Computed values

V3C, thin film exposing the (100) face, about 8 Å thick, with W for the outermost V by DFT-HSE06 -> DOS within ~0.2 eV of E_F 0.379 states/eV per atom
YCu2O4 [I41/a], Zr substituting for Y, 1 in 4 by DFT-PBEsol -> substitutional energy -0.38 eV